Calculated properties

A Si_P center (site 3 of 3) in In₆P₅As (P4̄m2) (1 in 10) was studied in DFT-r2SCAN, where its cell length a equals 4.193 Å, its c equals 17.99 Å, its mean dopant–neighbour distance over the 4 closest atoms equals 2.576 Å and its atomic volume change ΔΩ/Ω_0 equals 0.641 %.

Within PBEsol+DMFT, a Hf_V⁰ center in VHf₂N₃ (P3̄m1) (24-atom cell) is found to have a largest persistent d-electron local moment in the paramagnet of 1.385 μ_B and a largest unscreened (instantaneous) d-shell local moment of 2.136 μ_B.

Ga₂ZnRh₄Mg (P4/mmm) was studied in DFT-r2SCAN, where its cell length a equals 4.252 Å and its c equals 6.015 Å.

Within DFT-HSE06, MnFeCo3PtNi2 (P2/m) is found to have a V/N of 12.5 A^3/atom.

MgHg2STeSe (P1) was studied in DFT-r2SCAN, where its Debye characteristic temperature from elastic data equals 167.4 K.

A Cd_Zn⁰ center (site 3 of 5) in Zn₅CdSeTe₅ (Cm) (36-atom cell) was studied in revPBE0, where its calculated maximum gap around the Fermi energy equals 2.536 eV and its calculated energy of the lowest unoccupied state relative to the highest occupied state equals 2.536 eV.

Within EAM (force field), MgNi2Cu3 (R-3m) (remark: doubtful: it relaxed to a cell whose proportions differ from the given one's by over 8%) is found to have a V/N of 13.8 A^3/atom.

A (110) film of CuScSe₂ (about 11 Å thick (on the ordered crystal's own axes)) was studied in HSEsol, where its calculated bandgap equals 1.73 eV.

Within DFT-PBEsol, ZnNi₂Mn (P4/mmm) is found to have a density of electronic states g(E) within roughly 0.4 eV on either side of the Fermi level of 0.488 states/eV per atom, a spin polarisation in the vicinity of the Fermi level of -12.86 % and a max. atomic spin moment m_s of 3.439 μ_B.

As substituting for Sn in A15 Mo3Sn (Pm-3n) (25% As) was studied in DFT-HSE06, where its density of electronic states g(E) within roughly 0.4 eV on either side of the Fermi level equals 0.413 states/eV per atom.

Within HSE12s, ScFeSi (P4/nmm) is found to have a calculated bandgap of 0.00 eV.

Within DFT (LDA), the (101) surface of AgCu4 (P4/mmm) (10.6 Å film) (remark: doubtful: it includes the strain energy of another functional's geometry) is found to have a surface formation energy of 1.81 J/m^2.

Zn₂SrF₆ (C2/m) was studied in N12, where its electron band mass equals 0.59 mₑ.

A (001) film of CaNiIn2 (about 8 Å thick, with Al for the outermost In) was studied in vdW-DF3-opt2 (remark: doubtful), where its density of electronic states g(E) within roughly 0.2 eV on either side of the Fermi level equals 0.587 states/eV per atom.

Within DFT-r2SCAN, Co substituting for Pt in Y5Pt2Ag (Fmmm) (1 in 8) is found to have a ΔE_sub of 2.82 eV.

Within DFT-r2SCAN, a Vac_Se⁰ center (next to 1 Fe and 2 V) in GaFeV₃Se₈ (R3m) (26-atom cell, from the pure elements) (remark: doubtful: the cells may differ in a second way, such as a distortion that only some of them made, so their differences needn't come from the stated change) is found to have a defect formation enthalpy ΔH_f of 1.60 eV.

Within PET-OMat-S (machine-learned potential), a V_Zn⁰ center (site 1 of 3) in InZn₄Ba₂Ge₃ (P4̄m2) (30-atom cell, from the pure elements) is found to have a defect formation enthalpy ΔH_f of 0.83 eV.

AlCoCr₂Y₂ (C2/m) was studied in DFT-r2SCAN, where its density of electronic states g(E) within roughly 0.4 eV on either side of the Fermi level equals 1.052 states/eV per atom.

Within DFT-HSE06, Ga substituting for Al (site 4 of 5) in Ag2Cu5Al5 (P3m1) (20% Ga) is found to have a density of electronic states g(E) within roughly 0.4 eV on either side of the Fermi level of 0.264 states/eV per atom.

InTi₄CuSe₈ (I4̄m2) was studied in mBEEF, where its density of electronic states g(E) within roughly 0.4 eV on either side of the Fermi level equals 0.467 states/eV per atom, its spin polarisation in the vicinity of the Fermi level equals 93.25 % and its max. atomic spin moment m_s equals 0.948 μ_B.

Within DFT-r2SCAN, a V_Na⁰ center in Pb₂IrNaO₆ (R3) (40-atom cell, from the pure elements) is found to have a defect formation enthalpy ΔH_f of 3.57 eV.

NiCoSc₄Mg₄ (Cmmm) was studied in mBEEF, where its density of electronic states g(E) within roughly 0.4 eV on either side of the Fermi level equals 0.557 states/eV per atom and its spin polarisation in the vicinity of the Fermi level equals -8.64 %.

V substituting for Hf in LuScHfO5 (Cmc21) (1 in 4) was studied in vdW-DF-C09, where its total spin moment per cell equals 1 μ_B and its max. atomic spin moment m_s equals 0.944 μ_B.

The (1 1 0) face of InPtY₂ (P4/mmm) (10.0 Å film) was studied in HISS (remark: doubtful: it includes the strain energy of another functional's geometry), where its surface formation energy equals 0.97 J/m^2.